Computed values

## Mg4STe3 in P3m1
GGA-PBEsol results
E_f: -0.9 eV per atom

## ZrGa2Al in I-4m2
SCAN results
E_f: -0.6 eV per atom